We ran r2SCAN meta-GGA on a neutral Li interstitial in SnSi3 [P-4m2] (32-atom cell, Si-rich) (remark: doubtful: it includes the strain energy of another functional's geometry) and found that its formation energy is 0.11 eV.

We ran DFT (PBEsol) on a neutral sodium-on-silver antisite defect (Na_Ag) in NaAgClBr [R3m] (supercell size: 28 atoms, reference: pure elements) and found that its formation energy is -2.73 eV.

We ran DFT (PBEsol) on the neutral tin vacancy (V_Sn) in SnPbSSe [R3m] (supercell size: 28 atoms, reference: pure elements) (remark: doubtful) and found that its formation energy is 1.33 eV.

We ran SevenNet-l3i5 (machine-learned potential) on a neutral S vacancy in Na2ZnS2 [Ibam] (30-atom cell, from the pure elements) and found that its formation energy is 2.92 eV.